Simulation summary

According to r²SCAN, a silver substitutional on gallium (Ag<sub>Ga</sub>) in cubic GaAl<sub>3</sub>P<sub>4</sub> (P-43m, cubic) (an ordered alloy) has a nearest-neighbour Ag–P distance, charge state -1 of 2.47 Å, an Ag dopant offset from the lattice site at q = -1 of 0.01 Å, a nearest-neighbour Ag–P distance, charge state -2 of 2.47 Å and an Ag dopant offset from the lattice site at q = -2 of 0.01 Å.
According to HSE06, a silver interstitial (Ag<sub>i</sub>) in B3 AlP has a nearest-neighbour Ag–P distance, charge state +1 of 2.45 Å.